1. Ni atom dissolved interstitially in amorphous TiSi₂O₆, in charge state +2, EF = (E_VBM + E_CBM)/2, averaged over the most favourable site per cell: HSE06 on r2SCAN geometries (remark: not checked against measurements; a learned potential made the glass; the glass settled further in some cells) solution energy relative to an isolated Ni atom -3.95 eV
2. Ti5Si3 [P63/mcm], Zr on Ti's site, the lowest of the inequivalent sites: r2SCAN (remark: not checked against measurements) Zr impurity formation energy, referenced to bulk Zr and bulk Ti -0.10 eV
3. a-CaMgSi₂O₆, one Ar atom, most stable location in one simulation box, center-to-nearest-atom distance in undisturbed glass: 2.65 Å, shortest contact: Ar···Ca 2.78 Å: r2SCAN+rVV10 (remark: not checked against measurements; a learned potential made the glass) E(host + dissolved gas) − E(host) − E(free gas) 0.65 eV, vibrational zero-point contribution to the solution energy E_sol 0.03 eV
4. WN [Pm3̄m, No. 221], substitutional sodium on the tungsten site: RPBE on r2SCAN geometries (remark: not checked against measurements) Na impurity formation energy, referenced to bulk Na and bulk W 3.52 eV
5. TaN [P-62m], Pt on N's site: PBEsol on r2SCAN geometries (remark: not checked against measurements; may not be converged with the cell's size) heat of solution of platinum (references: bulk Pt, N₂) 7.80 eV
6. Ru₂Al₃ [I4/mmm, No. 139], substitutional beryllium on the ruthenium site, rich limits from the elemental reference phases or the onset of spontaneous vacancy formation, neglecting secondary compound phases: r2SCAN (remark: not checked against measurements) solution energy of Be under Ru-rich conditions, relative to bulk Be 1.97 eV, solution energy of Be under Al-rich conditions, relative to bulk Be 0.05 eV
7. Ca interstitial in hydrogenated amorphous silicon (a-Si:H, 10 at.% H), in charge state +1, EF = (E_VBM + E_CBM)/2, averaged over the most favourable site per cell: r2SCAN+rVV10 on r2SCAN geometries (remark: not checked against measurements; a learned potential made the glass; the glass settled further in some cells; charge or spin leaves the guest in some cells) E_sol (ref. bulk Ca) -1.51 eV, solution energy relative to an isolated Ca atom -3.74 eV
8. ZrN [Fm3̄m, No. 225], substitutional indium on the zirconium site: r2SCAN (remark: not checked against measurements) In impurity formation energy, referenced to bulk In and bulk Zr 5.08 eV